First-principles data

CFe₂SnW (space group P4/mmm, #123), -2% biaxial strain in the (001) plane by r2SCAN+rVV10 → volume 13 Å³/atom